- otherwise H-passivated Si(001)-(2×1) surface, band of the symmetric Si-H stretch of SiH3 bonded to Ge (one mode per cell) at the reacting site after the step SiH3Cl(g) → SiH3* + Cl* (at neighbouring atoms of two dimers in one row (bare Ge and bare Ge)), cell area 2.4 nm²: GGA-PBEsol (remark: not checked against measurements; the product may have lower forms; rough, from few k-points) infrared intensity per cell, sum of the two in-plane polarizations 42 km/mol